{"compound": "(100)-oriented normal spinel magnesium indium sulfide surface", "system": "outermost layer a half-occupied layer of Mg, subsurface In2S4, from the bulk band edges", "method": "r²SCAN", "electron affinity [eV]": 4.41}
{"compound": "Y2Hf2O5Se2", "space_group": "I4/mmm", "system": "interstitial H atom (H_i)", "method": "r2SCAN with HSE06 band edges", "transition level (-/+) above Ev [eV]": 1.09, "transition level (-/+) below Ec [eV]": 2.01}
{"compound": "(100)-oriented copper gallium oxide surface", "space_group": "Pna21", "system": "outermost layer O, subsurface Ga, O and Cu, from the bulk band edges", "method": "HSE", "valence band maximum below the vacuum level [eV]": 6.16}
{"compound": "hafnon (hafnium silicate)", "system": "defect pair of a P-on-Si substitution and a F-on-O substitution (P_Si–F_O)", "method": "HSE", "remark": "some electrons of F_O–P_Si(-6) may be the host's own; F_O–P_Si(-6) may not be converged; the host may rearrange around F_O–P_Si(-6); the host may rearrange around F_O(-1); some electrons of P_Si(-5) may be the host's own; P_Si(-5) may not be converged", "E_bind (Fermi level at the conduction band minimum, positive = bound) [eV]": 1.39}
{"compound": "Ba3In4O9", "space_group": "R32", "method": "r²SCAN", "shortest In–O distance [Å]": 2.13, "shortest Ba–O distance [Å]": 2.72}
{"compound": "Sr2CaO3", "space_group": "P-3m1", "system": "Fe on Ca's site, in the growth that favours it most", "method": "r2SCAN with HSE06 band edges", "formation energy with the Fermi level at midgap [eV]": 1.48}
{"compound": "(100)-oriented bismuth sulfate surface", "space_group": "C2/c", "system": "outermost layer O, subsurface O, from the bulk band edges", "method": "r²SCAN", "electron affinity [eV]": 3.24}
{"compound": "NiUSe3", "space_group": "Pnma", "system": "(010) surface, ending in Se over USe", "method": "r²SCAN", "work function [eV]": 5.85}
{"compound": "(100)-oriented Na3VOS3 surface", "space_group": "Cmc21", "system": "outermost layer Na, subsurface S", "method": "r²SCAN", "perpendicular relaxation of the outermost sodium atoms away from the slab's central plane [Å]": -0.23}
{"compound": "(001)-oriented Ni2Pt3Zn surface", "space_group": "P4/mmm", "system": "outermost layer a half-occupied layer of Zn, subsurface Pt", "method": "r²SCAN", "perpendicular relaxation of the outermost zinc atoms away from the slab's central plane [Å]": -0.25}
{"compound": "(100)-oriented Mn2Ga5 surface", "space_group": "P4/mbm", "system": "outermost layer Ga, subsurface Ga and Ga", "method": "r²SCAN", "work function [eV]": 4.50}
{"compound": "monoclinic gallium oxide", "system": "defect pair of a Mg-on-Ga substitution and a Ca-on-Ga substitution (Mg_Ga–Ca_Ga)", "method": "HSE", "E_bind (Ca_Ga (q = 0) + Mg_Ga (q = 0) → (Ca_Ga–Mg_Ga) (q = 0), positive = bound) [eV]": 0.18, "E_bind (Ca_Ga (q = -1) + Mg_Ga (q = 0) → (Ca_Ga–Mg_Ga) (q = -1), positive = bound) [eV]": -0.09, "E_bind (Ca_Ga (q = -1) + Mg_Ga (q = -1) → (Ca_Ga–Mg_Ga) (q = -2), positive = bound) [eV]": -0.46}
{"compound": "lanthanum disilicate", "space_group": "C2/m", "method": "r2SCAN with HSE06 band edges", "p-type doping limit above the VBM [eV]": 1.73}
{"compound": "KSnO(PO4)", "space_group": "Pna21", "system": "K self-interstitial (K_i)", "method": "r2SCAN with HSE06 band edges", "remark": "further charges may be stable", "N_unpaired (q = +1)": 0.00, "N_unpaired (q = 0)": 1}
{"compound": "B3 zinc oxide", "system": "self-trapped hole (STH)", "method": "r²SCAN", "remark": "no self-trapped carrier was found", "energy gain upon self-trapping [eV]": 0.00}
{"compound": "(211)-oriented YCu7O12 surface", "space_group": "Im-3", "system": "outermost layer O, subsurface O, from the bulk band edges", "method": "r²SCAN", "electron affinity [eV]": 5.31}
{"compound": "Ba2InTaO6", "space_group": "Fm-3m", "system": "K on Ba's site, in the growth that favours it most", "method": "r2SCAN with HSE06 band edges", "formation energy at the VBM for charge state +1 [eV]": 1.41, "formation energy at the VBM for charge state 0 [eV]": 1.45, "formation energy at the VBM for charge state -1 [eV]": 2.08}
{"compound": "Sr3TeS2", "space_group": "Immm", "system": "N-on-S substitution (N_S), Δμ at the growth limit of lowest defect ΔHf", "method": "r2SCAN+rVV10 with HSE06 band edges", "formation energy with the Fermi level at midgap [eV]": 1.52}
{"compound": "beryllium oxide", "space_group": "P42/mnm", "system": "Co-on-Be substitution (Co_Be)", "method": "r2SCAN with HSE06 band edges", "double acceptor level (2-/-) above Ev [eV]": 8.07, "double acceptor level (2-/-) below Ec [eV]": 1.06, "triple acceptor level (3-/2-) above Ev [eV]": 8.70, "triple acceptor level (3-/2-) below Ec [eV]": 0.44}
{"compound": "LaxCa1−xMg2Ni9 (x = 0.5)", "space_group": "R-3m", "system": "random-alloy phase", "method": "r²SCAN", "ΔEf [eV per atom]": -0.16}
{"compound": "AuSn", "space_group": "P21/m", "system": "(001) surface, ending in Au over Sn", "method": "r²SCAN", "work function [eV]": 4.34}
{"compound": "monoclinic hafnium oxide", "space_group": "P21/c", "system": "defect pair of a Sn-on-Hf substitution and a S-on-O substitution (Sn_Hf–S_O)", "method": "HSE", "remark": "S_O–Sn_Hf(+8) has rearranged away from the named sites; the host may rearrange around S_O–Sn_Hf(+8); S_O–Sn_Hf(+8) may not be converged; a level of S_O–Sn_Hf may be missing; shallow levels aren't counted", "most positive stable net charge [e]": 8}
{"compound": "Na3BP2", "space_group": "P21/c", "system": "vacancy on the P sublattice (V_P), Wyck. 4e, frac. coords 0.45 0.06 0.73, defect's lowest-energy growth limit", "method": "r2SCAN with HSE06 band edges", "remark": "further charges may be stable", "formation energy with the Fermi level at midgap [eV]": 2.28}
{"compound": "(001)-oriented Hf2CuGe4 surface", "space_group": "Cmcm", "system": "outermost layer Hf2CuGe4, subsurface Hf2CuGe4", "method": "r²SCAN", "mean of the two principal surface stresses (tension positive) [N/m]": 1.6}